Compound & Symmetry & System & Functional & Lowest zone-center optical phonon frequency (negative if imaginary) [cm^-1] \\
\hline
PdAuNiSn$_2$ & P3m1 & under biaxial strain of +1% in the (10$\bar{1}$0) plane, other dimensions fixed & MACE-MPA-0 (machine-learned potential) & 50.94 \\
Al$_5$AsSb$_4$ & R3m & - & HSE06 & 41.18 \\